DFT results

Task: estimate the PET-MAD (a learned potential) result for the silicon atom jump along the Si(III)–O–Si(III) linkage (across 1, 123° Si–O–Si angle) at the model B interface between Si(110) and SiO2.
Answer: formation energy relative to the atom in crystalline Si 4.83 eV and energy change in the hop -0.340 eV

Q: What does PET-MAD (a learned potential) give for Al hopping along Si³⁺-O-Si³⁺ at a Si(110)/SiO2 interface, model E (across 21: Si-O-Si 139°)?
A: The formation energy relative to the atom in crystalline Si is 2.34 eV and the energy change in the hop is -0.279 eV.